First-principles data

Task: estimate the r2SCAN shifted to the HSE06 gap result for Ca3La3(BO3)5 (P63mc).
Answer: index of refraction at 589 nm for light polarized perpendicular to the c-axis 1.81 and refractive index along the c axis at 589 nm 1.79

Task: estimate the r²SCAN result for ScPd2Bi (No. 225).
Answer: reflectivity for light of wavelength 450 nm 38 %, reflectivity for light of wavelength 550 nm 46 %, reflectivity for light of wavelength 633 nm 59 % and reflectivity for light of wavelength 650 nm 61 %

Q: What does r²SCAN give for La2Au3Ga5 (No. 72)?
A: The density of states at the Fermi energy is 0.41 per eV per atom.

Q: What does r²SCAN give for Na2RhP2 (P4/mbm)?
A: The ρλ along the worst axis is 51.0 ×10⁻¹⁶ Ω m².